crystal  space group  functional  remark  enthalpy of formation [eV per atom]
Tl2AuI3Br2  P-1  BEEF-vdW  doubtful: it includes the strain energy of another functional's geometry  -0.6